First-principles data

We ran SCAN+rVV10 on Fe6Co4NiPd [C2/m] (remark: doubtful: it includes the strain energy of another functional's geometry) and found that its enthalpy of mixing ΔH_mix from the Cmmm end members Fe3Co2Ni and Fe3Co2Pd is 13.00 meV atom⁻¹.